trigonal AcIO₆Zn (P312, #149); r2SCAN shifted to the HSE06 gap; refractive index at 589 nm (E ⊥ c): 1.88; refractive index at 589 nm for light polarized along c: 1.87
monoclinic cesium tantalum iodide (CsTaI₆) (C2/c, #15); r2SCAN+rVV10 shifted to the HSE06 gap; index of refraction at 589 nm along a principal axis tilted 39° from a: 3.52; n at 589 nm along the indicatrix axis 28° from the crystallographic c axis: 3.62; refractive index along the b axis at 589 nm: 3.66
Na2LaYTe4 (P2/m); r2SCAN+rVV10 shifted to the HSE06 gap; n(589 nm, E ⊥ ab): 2.76; refractive index along the b axis at 589 nm: 3.02; index of refraction for a-polarized light (589 nm): 3.03
rhombohedral actinium niobium chloride (AcNb₆Cl₁₈) (R3̄, #148); r2SCAN+rVV10 shifted to the HSE06 gap; refractive index at 589 nm (E ⊥ c): 2.55; refractive index at 589 nm for light polarized along c: 2.58
rhombohedral O₆SeSr₃ (R3̄, #148); r2SCAN shifted to the HSE06 gap; refractive index at 589 nm (E ⊥ c): 1.87; refractive index at 589 nm for light polarized along c: 1.86
trigonal Li₄P₂S₆ (P3̄m1, #164); r2SCAN shifted to the HSE06 gap; refractive index at 589 nm (E ⊥ c): 2.44; refractive index at 589 nm for light polarized along c: 2.19
monoclinic potassium actinium plutonium telluride (K₂AcPuTe₄) (P2/m, #10); r2SCAN+rVV10 shifted to the HSE06 gap; n(589 nm) nearly ⊥ ab: 2.31; index of refraction at 589 nm along a principal axis tilted 3° from a: 2.55; refractive index along the b axis at 589 nm: 2.56
LiRaSb (P63/mmc); r2SCAN+rVV10 shifted to the HSE06 gap; refractive index at 589 nm (E ⊥ c): 3.97; refractive index at 589 nm for light polarized along c: 3.72
SrSn2Te3 (P-3m1); r2SCAN+rVV10 shifted to the HSE06 gap; refractive index at 589 nm (E ⊥ c): 5.74; refractive index at 589 nm for light polarized along c: 5.16
orthorhombic lead sulfide (PbS₂) (Pnnm, #58); r2SCAN+rVV10 shifted to the HSE06 gap; index of refraction for a-polarized light (589 nm): 3.28; refractive index along the b axis at 589 nm: 2.82; refractive index at 589 nm for light polarized along c: 3.05
AgBi2Cl8 (P-1); r2SCAN+rVV10 shifted to the HSE06 gap; principal refractive index at 589 nm (61° from b): 1.61; index of refraction at 589 nm along a principal axis tilted 53° from a: 1.98; n at 589 nm along the indicatrix axis 8° from the crystallographic c axis: 2.33
monoclinic lithium silver chloride (LiAgCl₄) (C2/c, #15); r2SCAN+rVV10 shifted to the HSE06 gap; refractive index along the b axis at 589 nm: 2.95; index of refraction at 589 nm along a principal axis tilted 14° from a: 3.29; n at 589 nm along the indicatrix axis 41° from the crystallographic c axis: 3.84
tetragonal BiOSe₂Y (P4/nmm, #129); r2SCAN+rVV10 shifted to the HSE06 gap; refractive index at 589 nm (E ⊥ c): 4.81; refractive index at 589 nm for light polarized along c: 3.42
monoclinic rubidium tin chloride (Rb₂Sn₃Cl₈) (C2/m, #12); r2SCAN+rVV10 shifted to the HSE06 gap; refractive index at 589 nm nearly normal to the bc plane: 1.97; n at 589 nm along the indicatrix axis 9° from the crystallographic c axis: 2.00; refractive index along the b axis at 589 nm: 2.01
rhombohedral cerium americium zirconium oxide (Ce₃AmZr₄O₁₄) (R3̄m, #166); r2SCAN+U shifted to the HSE06 gap; refractive index at 589 nm (E ⊥ c): 2.07; refractive index at 589 nm for light polarized along c: 2.13
rhombohedral calcium manganese fluoride (CaMnF₆) (R3̄, #148); r2SCAN+U shifted to the HSE06 gap; refractive index at 589 nm (E ⊥ c): 1.57; refractive index at 589 nm for light polarized along c: 1.58
monoclinic potassium lithium strontium fluoride (K₂Li₂SrF₇) (C2/m, #12); r2SCAN shifted to the HSE06 gap; index of refraction at 589 nm along a principal axis tilted 37° from a: 1.30; refractive index along the b axis at 589 nm: 1.34; n at 589 nm along the indicatrix axis 44° from the crystallographic c axis: 1.36
tetragonal Ag₂GeSe₄Zn (I4̄, #82); r2SCAN shifted to the HSE06 gap; refractive index at 589 nm (E ⊥ c): 3.16; refractive index at 589 nm for light polarized along c: 3.06
orthorhombic silver manganese protactinium sulfide (AgMnPaS₄) (Imma, #74); r2SCAN shifted to the HSE06 gap; index of refraction for a-polarized light (589 nm): 3.12; refractive index along the b axis at 589 nm: 3.26; refractive index at 589 nm for light polarized along c: 3.46
monoclinic C₁₂H₁₂O₄ (C2/m, #12); r2SCAN+rVV10 shifted to the HSE06 gap; refractive index along the b axis at 589 nm: 1.59; n at 589 nm along the indicatrix axis 22° from the crystallographic c axis: 1.67; index of refraction at 589 nm along a principal axis tilted 25° from a: 1.71
orthorhombic potassium lead tin oxide (K₂PbSnO₄) (Pmn2₁, #31); r2SCAN shifted to the HSE06 gap; index of refraction for a-polarized light (589 nm): 2.06; refractive index along the b axis at 589 nm: 1.90; refractive index at 589 nm for light polarized along c: 1.89
triclinic AlHTe (P1, #1); r2SCAN+rVV10 shifted to the HSE06 gap; refractive index at 589 nm for light polarized along c: 2.41; index of refraction at 589 nm along a principal axis tilted 4° from a: 2.72; n(589 nm, E nearly ⊥ ac): 2.72
tetragonal strontium gallium oxide (SrGa₂O₄) (I4̄2d, #122); r2SCAN shifted to the HSE06 gap; refractive index at 589 nm (E ⊥ c): 1.82; refractive index at 589 nm for light polarized along c: 1.83
monoclinic bismuth copper fluoride (BiCuF₅) (C2/c, #15); r2SCAN shifted to the HSE06 gap; refractive index along the b axis at 589 nm: 1.57; refractive index at 589 nm for light polarized along c: 1.63; n(589 nm) for E ⊥ bc: 1.70
monoclinic potassium cerium bromide (K₃CeBr₇) (Cm, #8); r2SCAN+rVV10 shifted to the HSE06 gap; n(589 nm) nearly ⊥ ab: 1.71; index of refraction at 589 nm along a principal axis tilted 3° from a: 2.01; refractive index along the b axis at 589 nm: 2.03
monoclinic strontium bismuth gallium sulfide (SrBiGaS₄) (P2₁/m, #11); r2SCAN+rVV10 shifted to the HSE06 gap; refractive index along the b axis at 589 nm: 2.84; index of refraction at 589 nm along a principal axis tilted 32° from a: 2.92; n at 589 nm along the indicatrix axis 14° from the crystallographic c axis: 2.95
orthorhombic strontium calcium zinc phosphide (SrCaZnP₂) (Cmc2₁, #36); r2SCAN shifted to the HSE06 gap; index of refraction for a-polarized light (589 nm): 3.28; refractive index along the b axis at 589 nm: 3.35; refractive index at 589 nm for light polarized along c: 3.24
trigonal ordered Mg₀.₅Hg₀.₅Se (P3m1, #156); r2SCAN+rVV10 shifted to the HSE06 gap; refractive index at 589 nm (E ⊥ c): 2.68; refractive index at 589 nm for light polarized along c: 2.73
orthorhombic mercury beryllium telluride (HgBeTe₂) (Pna2₁, #33); r2SCAN shifted to the HSE06 gap + spin-orbit coupling; index of refraction for a-polarized light (589 nm): 3.33; refractive index along the b axis at 589 nm: 3.55; refractive index at 589 nm for light polarized along c: 3.51
trigonal GdO₆PtSb (P312, #149); r2SCAN shifted to the HSE06 gap; refractive index at 589 nm (E ⊥ c): 2.19; refractive index at 589 nm for light polarized along c: 2.06
monoclinic BiClS₂Sn (C2/m, #12); r2SCAN shifted to the HSE06 gap + spin-orbit coupling; index of refraction at 589 nm along a principal axis tilted 27° from a: 3.01; refractive index along the b axis at 589 nm: 3.13; n at 589 nm along the indicatrix axis 24° from the crystallographic c axis: 3.62
orthorhombic barium silver phosphide (BaAgP) (Cmcm, #63); r2SCAN+rVV10 shifted to the HSE06 gap; index of refraction for a-polarized light (589 nm): 3.47; refractive index along the b axis at 589 nm: 3.87; refractive index at 589 nm for light polarized along c: 3.80